Computed values

Within HSE06 (partly with r2SCAN force constants) + T-matrix and Boltzmann transport, Y on Si's site in 4H-SiC (P63mc) (4H polytype, quasi-cubic (k) Si site, neutral, 1 unpaired electron, 1e20 defects/cm³, 300 K, relaxation-time approximation) (remark: the same calculation in r2SCAN missed its lab check; leaves out scattering by the defect's spin or reorientation; rough, as its electronic state depends on the k-points) is found to have a vibrational frequency below which modes carry 50% of the phonon heat flux of 2.7 THz and a mean free path below which phonons carry 50% of the heat of 200 nm.
Within r2SCAN + T-matrix and Boltzmann transport, Pt substituting for Zn in zincite (ZnO) (neutral, 2 unpaired electrons, Pt relaxed off the site, 1e20 defects/cm³, 300 K, relaxation-time approximation) (remark: this method missed its lab check; leaves out scattering by the defect's spin or reorientation; rough, as an atom is too loosely held to be harmonic) is found to have a vibrational frequency below which modes carry 50% of the phonon heat flux of 2.9 THz and a mean free path below which phonons carry 50% of the heat of 33 nm.